First-principles data

Crystal & Symmetry & System & Method & Remark & Result \\
\hline
AuAgTa₁₆ & C2/m & - & EAM (force field) & - & average volume per atom 18.2 Å^3/atom \\
V₃Ba₂O₉ & P2₁ & - & PBEsol & - & highest spin moment of any atom 0.713 Bohr magnetons \\
ordered In₀.₈₇₅Ga₀.₁₂₅As & Cmm2 & In(As)⁰ center (site 1 of 4), 32 atoms per supercell & PBEsol & doubtful: it relaxed to a cell whose proportions differ from the given one's by over 8% & calculated energy of the lowest unoccupied state relative to the highest occupied state 0.000 eV \\
Bi₃Y₆TeSe₂ & C2/m & (010) surface, film thickness 6.4 Å & PBEsol & - & density of states within about 0.2 eV of the Fermi energy 0.464 states/eV per atom \\
ordered Sn₀.₂₅Ge₀.₅Si₀.₂₅Se₂ & P2 & - & PET-OMat-S (machine-learned potential) & - & average volume per atom 30.6 Å^3/atom \\
SnGe5S3Te3 & P1 & Ga substituting for Ge (site 3 of 5), 1 in 10 & r2SCAN & doubtful: it includes the strain energy of another functional's geometry & substitutional energy -0.17 eV \\
CoRuMnV & F-43m & - & PBEsol & - & average volume per atom 12.3 Å^3/atom \\
AgSr₈ & I4/mmm & - & MACE-MPA-0 (machine-learned potential) & - & arithmetic mean of the Voigt and Reuss shear moduli 4.56 GPa; aggregate Young's modulus Y (VRH) 12.08 GPa; elastic stiffness constant C11 11.42 GPa; elastic stiffness constant C12 10.79 GPa; elastic stiffness constant C13 10.54 GPa; elastic stiffness constant C33 20.65 GPa \\
PdMnSrAs₂ & I-4m2 & (100) surface, film thickness 4.2 Å & HSEsol & - & highest spin moment of any atom 3.997 Bohr magnetons \\
Pt₂SnNbS₈ & C2/m & V(S)⁰ center (site 3 of 4), 24-atom supercell, referenced to the pure elements & r2SCAN+rVV10 & - & energy of formation 2.43 eV \\
NiHf₂GeSi & - & (010)-oriented slab, about 8 Å thick, orientation given in the ordered crystal's axes, with vanadium in place of the outermost germanium & r2SCAN & - & vacuum work function 4.15 eV \\
CoCrTa₂ & P4/mmm & - & r2SCAN & - & average volume per atom 14.3 Å^3/atom \\
Bi₃AsSe₃ & P2₁/m & (010) surface, film thickness 10.5 Å & r2SCAN & - & mean NN distance 2.733 Å; film thickness measured between the outermost atomic centers 8.394 Å; minimum distance between any two atoms 2.545 Å \\
L12 Cu₃Pd & Pm-3m & Ir(Pd) center, 1 out of 8 & SCAN+rVV10 & doubtful: it includes the strain energy of another functional's geometry & substitutional energy 0.97 eV \\
Ir₂USi₂ & I4/mmm & Sr(U) center, 1 out of 6 & MS-B86bl & - & density of states within about 0.4 eV of the Fermi energy 0.790 states/eV per atom; spin polarization around the Fermi energy 6.77 %; total spin moment per cell 2.295 Bohr magnetons; highest spin moment of any atom 1.933 Bohr magnetons \\
Ca4TeSF4 & Cmmm & - & PBEsol & doubtful: it relaxed to a cell whose proportions differ from the given one's by over 8% & me* 1.46 mₑ \\
CrRb₃H₆ & Fm-3m & Sr(Rb) center (12-fold site), 1 out of 12 & AM05 & - & highest spin moment of any atom 2.792 Bohr magnetons \\
Pt₃TiSe₈ & P-3m1 & V(Pt)⁰ center (site 2 of 2), 36-atom supercell, referenced to the pure elements & r2SCAN & doubtful: it includes the strain energy of another functional's geometry & energy of formation 3.44 eV \\
PbSr₃Te₄ & Pmmm & Teᵢ⁰ center, 32 atoms per supercell & r2SCAN & - & maximum atomic displacement in the host lattice 0.744 Å \\
Mg₂SrO₃ & Immm & (100) surface, film thickness 8.3 Å & HSE06 & - & ionization energy 5.04 eV \\
Ta₅C₂N₃ & Cm & Zr(Ta) center (site 5 of 5), 1 out of 15 & vdW-DF-cx & - & density of states within about 0.4 eV of the Fermi energy 0.475 states/eV per atom \\
ordered Mg₀.₈Zn₀.₂Ag & P4/mmm & (110) surface, film thickness 4.6 Å & r2SCAN+SOC & doubtful: it includes the strain energy of another functional's geometry & E_surf 0.89 J m-2 \\
RhSc₅Mg₄ & P4/mmm & - & HSE06 & - & calculated band-gap energy 0.00 eV \\
InGaAl3N5 & Imm2 & neutral Al vacancy (site 2 of 3), 50-atom cell, from the pure elements & PBEsol & - & energy of formation 9.25 eV \\